Simulation summary

B₅P₃As₂ (#160), uniaxial strain ε = -1.5% along [0001] by PBEsol → cell volume per atom 12.2 Å3/atom